DFT results

compound  symmetry  system  theory  result
orthorhombic Na2Se2O7  No. 62  -  HSE06  calculated band gap 5.43 eV
trigonal FeAlGe2  No. 164  -  r2SCAN  formation energy -0.02 eV/atom
hexagonal VWFe6  No. 187  -  r2SCAN  formation energy 0.20 eV/atom
tetragonal La3V4Fe3  No. 129  -  r2SCAN  formation energy 0.11 eV/atom
tetragonal Y2Co2Se5  No. 115  -  r²SCAN+rVV10  largest atomic moment 2.26 μB; magnetisation 0.00 T; size of the spin polarisation at Fermi level 0.00 %; lead of parallel spins over the best other order -193 meV per magnetic atom
cubic MgNb2N4  No. 227  -  r2SCAN  bulk modulus 204 GPa
triclinic FeReF7  No. 2  -  HSE06+D3  largest atomic moment 4.09 μB; magnetisation 0.00 T; lead of parallel spins over the best other order -92 meV per magnetic atom
monoclinic CuNiF8  No. 12  -  r2SCAN  volume 11.4 Å³/atom
tetragonal Sr2AlSbO5  No. 139  -  r2SCAN  formation energy -2.62 eV/atom
Ag7Zn7Fe3GaO3F27  P3  -  r2SCAN  largest atomic moment 3.71 μB; magnetisation 0.00 T; lead of parallel spins over the best other order -294 meV per magnetic atom
orthorhombic Ag2CdGeS4  No. 31  -  r2SCAN  magnetic moment 0.00 μB/atom
hexagonal In2WN2  No. 194  -  r²SCAN+rVV10  volume 15.2 Å³/atom
VOF  Pmn21  -  r²SCAN+U  magnetic moment 0.67 μB/atom
orthorhombic SrZn2AsP  No. 62  -  r2SCAN  volume 21.0 Å³/atom
Rh2WO7  P21/c  -  r²SCAN+rVV10  formation energy -1.46 eV/atom
monoclinic Cd2Mn3O8  No. 12  -  r2SCAN  shear modulus 57 GPa; Young's modulus 153 GPa
monoclinic TiWN3  No. 10  -  r2SCAN  formation energy -1.00 eV/atom
monoclinic Ca2AgTaO6  No. 11  -  HSE06  calculated band gap 1.67 eV
orthorhombic Ba3Zn3Bi4  No. 62  -  r2SCAN  density 7.24 g/cm³; energy above competing phases 17 meV/atom; cohesive energy 2.67 eV/atom; states at Fermi level 0.04 per eV per atom
trigonal RbAgSnBi2  No. 164  -  PET-MAD, harmonic, on a structure that the potential relaxed and DFT didn't  highest phonon at Γ without the LO shift by a learned potential 152 cm⁻¹; lowest phonon among the waves that double the cell (negative if imaginary) by a learned potential -24 cm⁻¹; most imaginary phonon (negative, or 0 if there is none) by a learned potential -24 cm⁻¹; top of the phonon spectrum by a learned potential 167 cm⁻¹
Ga2RuO6  P21/c  -  r2SCAN  calculated least direct gap 0.21 eV
tetragonal FeNi2Au  No. 139  -  r2SCAN  formation energy -0.06 eV/atom
orthorhombic NaAlTe2  No. 26  -  HSE06  calculated least direct gap 1.97 eV; calculated band gap with spin-orbit coupling 1.95 eV
orthorhombic ruthenium trioxide  No. 40  -  r2SCAN  density 4.14 g/cm³; cohesive energy 4.33 eV/atom
trigonal Rh2Sn6Ge  No. 164  ISPIN = 1  r2SCAN  calculated band gap 0.00 eV
cubic dirhodium phosphide(110) surface  No. 225  -  r2SCAN  surface energy 1.85 J/m2
monoclinic Ca3Mo2O7  No. 9  -  r²SCAN+U  formation energy -2.74 eV/atom
SrZr2VN5  Cmc21  -  r2SCAN  calculated band gap 1.39 eV
monoclinic AsTe  No. 14  -  r²SCAN+rVV10  density 5.40 g/cm³; energy above competing phases 54 meV/atom; cohesive energy 2.73 eV/atom
cubic HfCo2Be  No. 225  -  r2SCAN  volume 12.3 Å³/atom
tetragonal Ba2TeF2(103) surface  No. 139  -  r²SCAN+rVV10  surface energy 0.53 J/m2
tetragonal ScCo2Sn  No. 123  -  r2SCAN  formation energy -0.34 eV/atom